First-principles data

compound & space group & case & functional & remark & result \\
\hline
(001)-oriented Co$_4$Ni surface & Immm & 6.1 Å thick layer & r²SCAN & - & magnetic moment 1.61 μB/atom \\
HfPt$_4$S$_4$Se$_6$ & Cm & 2D sheet, 1L & EV93 & - & VBM depth below vacuum 4.95 eV \\
Ga7Te10 & R32 & Zr substituting for Ga (site 1 of 3), 1 in 14 & r²SCAN & - & energy of substitution 0.68 eV \\
Ag$_3$CuIn$_3$ & P6$_3$/mmc & - & rev-vdW-DF2 & doubtful & electronic DOS in a window of about ±0.4 eV centered on the Fermi energy 0.327 states/eV per atom \\
Hf$_2$Zr$_3$CrN$_6$ & P$\bar{3}$m1 & - & r2SCAN+rVV10 & - & electronic DOS in a window of about ±0.4 eV centered on the Fermi energy 0.310 states/eV per atom; spin polarization P close to the Fermi level -8.05 %; highest spin magnetic moment among all atomic sites 2.232 Bohr magnetons \\
RuCu2Al3 & P4/mmm & neutral C interstitial, 24-atom cell & r²SCAN & - & electronic DOS in a window of about ±0.4 eV centered on the Fermi energy 0.211 states/eV per atom \\
L12 CoPt$_3$ & - & vanadium substituting for cobalt, sublattice concentration 1/8 & MACE-MPA-0 (machine-learned potential) & - & energy of substitution -1.75 eV \\
Pt2Ni5 & I4/mmm & - & MEAM (force field) & - & cell volume per atom 12.3 Å³/atom \\
(001)-oriented AuHf surface & P4/nmm & 6.3 Å thick layer & GGA-PBEsol & - & workfunction 4.25 eV \\
(100)-oriented GdOs$_2$Si$_2$ surface & I4/mmm & 4.1 Å thick layer & HSE & - & calculated band-gap energy 0.00 eV \\
Nb$_5$MoC$_3$N$_3$ & P3m1 & - & GGA-PBEsol & - & electronic DOS in a window of about ±0.4 eV centered on the Fermi energy 0.376 states/eV per atom \\
WMo$_3$STe$_7$ & Cm & neutral tellurium monovacancy (VTe) (site 3 of 7), pure-element reservoirs, 24-atom supercell & GAM & doubtful: it includes the strain energy of another functional's geometry & E$_{form}$ 2.21 eV \\